DD-PBE0 on HSE06 geometries run on 4H-carborundum, magnesium substituting for silicon complexed with phosphorus substituting for carbon, 4H polytype, charge 0, spin 1/2, on the quasi-cubic site of C and the quasi-cubic site of Si, about Cs symmetry, nucleus: Mg with 4 C at 2.03 to 2.53 Å and 1 P at 2.34 Å, part of the defect, 2.13 Å from the atom with the most spin (remark: the isotropic part lacks core polarization) finished: A_iso(²⁵Mg) = 3.12 MHz, b(²⁵Mg) = (A∥ − a)/2 = -2.98 MHz
PBEsol on HSE06 geometries run on periclase (magnesium monoxide), lead substituting for magnesium, charge +1, spin 1/2, about Oh symmetry, nucleus: Mg with 6 O at 2.03 to 2.11 Å, 4.27 Å from the atom with the most spin, mean of 6 alike (remark: the isotropic part lacks core polarization) finished: A_iso(²⁵Mg) = -4.65 MHz, b(²⁵Mg) = (A∥ − a)/2 = -0.39 MHz
DD-PBE0 on HSE06 geometries run on bixbyite In2O3 (Ia-3), Al on In's site next to Mg on In's site, charge 0, spin 1/2, on the In site with 6 O at a mean 2.18 Å and the In site with 6 O at a mean 2.19 Å, about C1 symmetry, nucleus: Mg with 5 O at 2.01 to 2.28 Å, part of the defect, 2.6 Å from the atom with the most spin (remark: a lower, rearranged state exists; the isotropic part lacks core polarization) finished: A_iso(²⁵Mg) = 3.66 MHz, b(²⁵Mg) = (A∥ − a)/2 = -0.16 MHz
DD-PBE0 on HSE06 geometries run on o-hafnium(IV) oxide (Pca2₁, #29), magnesium substituting for hafnium complexed with silicon substituting for hafnium, charge -3, spin 1/2, about C1 symmetry, nucleus: Mg with 6 O at 2.11 to 2.27 Å, part of the defect, 3.19 Å from the atom with the most spin (remark: the electron may be partly the host's own; the isotropic part lacks core polarization) finished: A_iso(²⁵Mg) = -1.51 MHz, b(²⁵Mg) = (A∥ − a)/2 = -0.16 MHz
HSE06 run on zinc-blende GaP (F-43m), Cd on Ga's site next to Mg on Ga's site, charge -1, spin 1/2, about Cs symmetry, nucleus: Mg with 4 P at 2.45 to 2.49 Å, part of the defect, 2.49 Å from the atom with the most spin (remark: the isotropic part lacks core polarization) finished: A_iso(²⁵Mg) = 2.61 MHz, b(²⁵Mg) = (A∥ − a)/2 = -0.95 MHz
r2SCAN on HSE06 geometries run on monoclinic zirconium(IV) oxide, carbon substituting for oxygen complexed with magnesium substituting for zirconium, charge 0, spin 1, on the O site with 3 Zr at a mean 2.09 Å, about C1 symmetry, nucleus: Mg with 6 O at 2.00 to 2.34 Å and 1 C at 2.40 Å, part of the defect, 2.4 Å from the atom with the most spin (remark: the isotropic part lacks core polarization) finished: A_iso(²⁵Mg) = 1.01 MHz, b(²⁵Mg) = (A∥ − a)/2 = -0.27 MHz
PBEsol on HSE06 geometries run on c-boron nitride, carbon substituting for nitrogen complexed with magnesium substituting for boron, charge -1, spin 1/2, about C3v symmetry, nucleus: Mg with 3 N at 1.83 Å and 1 C at 1.88 Å, part of the defect, 1.88 Å from the atom with the most spin (remark: the isotropic part lacks core polarization) finished: A_iso(²⁵Mg) = -29.6 MHz, b(²⁵Mg) = (A∥ − a)/2 = -6.68 MHz
r2SCAN on HSE06 geometries run on HfZrO₄ (hafnium zirconate) (Pc, #7), magnesium substituting for hafnium complexed with tungsten substituting for hafnium, polar orthorhombic phase, Hf and Zr in alternate (001) planes, charge -2, spin 1, about C1 symmetry, nucleus: Mg with 6 O at 2.07 to 2.30 Å, part of the defect, 3.57 Å from the atom with the most spin (remark: the isotropic part lacks core polarization) finished: A_iso(²⁵Mg) = -0.80 MHz, b(²⁵Mg) = (A∥ − a)/2 = -0.13 MHz